With PET-OMAD-S (machine-learned potential), we obtain for ZrSi5N8 in #82 ((001)-plane biaxial strain: -0.75%) an E_strain of 1.089 meV atom⁻¹ and an average in-plane stress (σxx + σyy)/2 (tensile > 0) of -2.200 GPa.
With DFT (LDA), we obtain for NiFe in #221 a mean density of states in a window of roughly ±0.2 eV centred on EF of 1.570 states/eV per atom, a spin polarization P close to the Fermi level of -83.58 % and a maximum atom-resolved spin moment of 2.623 μ_B. As measured, Fe0.5Ni0.5 (alloy, Fm-3m) has an ordered moment of 2.54 μB (single crystal, for Fe, 300 K, disordered, neutron scattering).
With rigid-ion Morse (force field), we obtain for MnZnO2 in #26 (remark: without LO-TO splitting) a highest Γ-point phonon frequency of 621 1/cm.
Calculations on Ga2SeS in P3m1 (P3m1 order with 33% unlike pairs) with PBE+D4 yield a calculated band gap of 1.0 eV.
Calculations on aluminium nitride in #194 with PBE+D3 yield an incompressibility of 248 GPa. When AlN (wurtzite, P63mc) is measured, the bulk modulus is 202 GPa.
With GFN1-xTB (tight binding), we obtain for ordered W0.25Mo0.75S1.5Se0.5 in #156 ((0001)-plane biaxial strain: +4.5%) (remark: doubtful: the gap is so narrow that the bands may be crossed or inverted) a calculated minimum direct band gap of 0.368 eV.
With DFT-PBEsol, we obtain for Pb3Sb in Pm an average Fermi velocity of 8.632 10⁵ m/s.
Calculations on Hg2BiBr in #156 with DFT-PBE yield an average volume per atom of 35 Å³ per atom.
Calculations on hexagonal tantalum diboride (in the unit cell of MoB2) with DFT (r2SCAN) yield a θD from the mean sound velocity of 674.9 K. In the lab, unstrained TaB2 (P6/mmm) shows a Debye temperature of 452 K (calorimetric, low temperature, acoustic modes only convention, low-temperature heat capacity).
Calculations on SnGe2Se3 in #164 ((0001)-plane biaxial strain: +1%) with DFT-PBE yield an E_strain of 1.296 meV atom⁻¹ and an average in-plane stress (σxx + σyy)/2 (tensile > 0) of 0.906 GPa.
Calculations on WSbI in #187 with DFT (r2SCAN) yield a DOS at the Fermi level of 0.861 states/eV per atom.
With LDA+U, we obtain for Hf3PtS8 in P2/m a me* of 0.66 m0.
With GFN1-xTB (tight binding), we obtain for ordered W0.25Mo0.75S0.5Se1.5 in #8 ((100)-plane biaxial strain: -4.5%) (remark: doubtful: it relaxed to a cell whose proportions differ from the given one's by over 8%) a me* of 0.62 m0.
With DFT (LDA), we obtain for RuCoAl2 in #4 ((100)-plane biaxial strain: +1.5%) a largest Ru–ligand distance in the first coordination shell of 2.925 Å and a (100) out-of-plane strain of -1.335 %.
Calculations on WVN2 in #123 with DFT (r2SCAN) (remark: doubtful) yield a spin polarization P close to the Fermi level of 10.00 % and a maximum atom-resolved spin moment of 1.720 μ_B.
With DFT-PBEsol, we obtain for Nb6InSn in Pm-3 (remark: doubtful: the k-mesh, or the interpolation on it, may be too coarse) a mean density of states in a window of roughly ±0.2 eV centred on EF of 1.549 states/eV per atom.
Calculations on InGaAl2N4 in P-42m (+4.5% biaxial strain in the (100) plane) with HSE06@PBE yield a calculated minimum direct band gap of 2.801 eV.
With PW91, we obtain for Hf2ZrTi2N5 in Imm2 (+3% biaxial strain in the (001) plane) a mean density of states in a window of roughly ±0.2 eV centred on EF of 0.387 states/eV per atom.
With DFT-PBEsol, we obtain for ordered Ga0.4Al0.6Sb in #44 (under biaxial strain of -2.25% in the (100) plane, other dimensions fixed) a calculated band gap of 0.7 eV.
With HSE06@PBE, we obtain for ordered Si0.25Ge0.75O2 in #71 ((001)-plane biaxial strain: +1.5%) a calculated minimum direct band gap of 3.752 eV.
Calculations on an isolated sheet of ordered Hf0.5Ti0.5Te3 with hybrid DFT (HSE06) yield a calculated band gap of 0.0 eV.
Calculations on ordered PbZr0.5Ti0.5O3 in #123 with DFT-PBEsol yield a directional harmonic mean hole mass ⟨1/mh*⟩⁻¹ of 0.431 m0.
Calculations on LaO in Fm-3m with DFT-PBEsol yield an average volume per atom of 17 Å³ per atom.
With rev-vdW-DF2, we obtain for ordered GeS0.25Se0.5Te0.25 in #6 a calculated band gap of 0.6 eV.